## a-SiO$_{2}$ with an OH site density of 4.1 sites/nm², bis(ethylcyclopentadienyl)ruthenium adsorbed on a full inhibitor layer of bis(dimethylamino)dimethylsilane (bound by SiMe2(NMe2)2 + H* → SiC4H12N* + C2H7N; 2.1 per nm²), less one molecule per cell,, supercell area of 1.45 nm²
transition-state theory on optB88-vdW//r2SCAN+rVV10 results
remark: not checked against measurements; one patch of a glass that a learned potential made; the reference layer relaxed to a lower form; the slab has a lower form; with estimated vibrations
Arrhenius desorption activation energy of the intact molecule at 250 °C: 1.18 eV
log10 of the rate coefficient for molecular desorption in s⁻¹ at 150 °C: 4.1
log10 of the rate coefficient for molecular desorption in s⁻¹ at 250 °C: 6.8
log10 of the rate coefficient for molecular desorption in s⁻¹ at 350 °C: 8.6

## clean (110) surface of tungsten, (diisopropylamino)silane adsorbed on a full inhibitor layer of aniline (bound by aniline → C6H6N* + ½ H2; 2.0 per nm²), supercell area of 1.48 nm²
transition-state theory on r2SCAN+rVV10 results
remark: not checked against measurements; with estimated vibrations
Arrhenius desorption activation energy of the intact molecule at 250 °C: 3.72 eV
log10 of the pre-exponential for desorption of the adsorbed molecule without reaction, in s⁻¹, at 250 °C: 18.7
log10 of the rate coefficient for molecular desorption in s⁻¹ at 150 °C: -25.6
log10 of the rate coefficient for molecular desorption in s⁻¹ at 250 °C: -17.1
log10 of the rate coefficient for molecular desorption in s⁻¹ at 350 °C: -11.3

## clean (110) surface of molybdenum, MoO2Cl2 adsorbed on a full inhibitor layer of ethanol (bound by EtOH → C2H5O* + ½ H2; 5.9 per nm²), less one molecule per cell,, supercell area of 1.54 nm²
transition-state theory on rev-vdW-DF2//r2SCAN+rVV10 results
remark: not checked against measurements; the reference layer relaxed to a lower form; with estimated vibrations
Arrhenius desorption activation energy of the intact molecule at 400 °C: 3.70 eV
log10 of the rate coefficient for molecular desorption in s⁻¹ at 250 °C: -17.5
log10 of the rate coefficient for molecular desorption in s⁻¹ at 400 °C: -9.5
log10 of the rate coefficient for molecular desorption in s⁻¹ at 550 °C: -4.5

## amorphous Si$_{3}$N$_{4}$ with surface densities of 4.3 NH$_{2}$ and 4.3 NH per nm², butanal adsorbed, supercell area of 1.16 nm²
transition-state theory on ωB97M-V//r2SCAN+rVV10 results
remark: not checked against measurements; one patch of a glass that a learned potential made; the slab has a lower form
Arrhenius desorption activation energy of the intact molecule at 250 °C: 0.63 eV
log10 of the rate coefficient for molecular desorption in s⁻¹ at 150 °C: 9.4
log10 of the rate coefficient for molecular desorption in s⁻¹ at 250 °C: 10.9
log10 of the rate coefficient for molecular desorption in s⁻¹ at 350 °C: 11.8
log10 of the rate coefficient for molecular desorption in s⁻¹ at 450 °C: 12.5

## clean (0001) surface of ruthenium, HfCl4 adsorbed on a full inhibitor layer of C6H6 (bound by C6H6 → C6H6*; 2.5 per nm²), less one molecule per cell,, supercell area of 1.57 nm²
transition-state theory on r2SCAN+rVV10 results
remark: not checked against measurements; the inhibitors move aside, over an unknown barrier; with estimated vibrations
Arrhenius desorption activation energy of the intact molecule at 250 °C: 2.69 eV
log10 of the pre-exponential for desorption of the adsorbed molecule without reaction, in s⁻¹, at 250 °C: 17.0
log10 of the rate coefficient for molecular desorption in s⁻¹ at 150 °C: -15.1
log10 of the rate coefficient for molecular desorption in s⁻¹ at 250 °C: -9.0
log10 of the rate coefficient for molecular desorption in s⁻¹ at 350 °C: -4.8

## bare amorphous Al$_{2}$O$_{3}$ surface, methoxo(methyl)bis(methylcyclopentadienyl)hafnium adsorbed, supercell area of 1.11 nm²
transition-state theory on optB88-vdW//r2SCAN+rVV10 results
remark: not checked against measurements; one patch of a glass that a learned potential made; the adsorbed molecule has a nearly broken bond
Arrhenius desorption activation energy of the intact molecule at 250 °C: 2.72 eV
log10 of the rate coefficient for molecular desorption in s⁻¹ at 150 °C: -11.6
log10 of the rate coefficient for molecular desorption in s⁻¹ at 250 °C: -5.3
log10 of the rate coefficient for molecular desorption in s⁻¹ at 350 °C: -1.2
log10 of the rate coefficient for molecular desorption in s⁻¹ at 450 °C: 1.8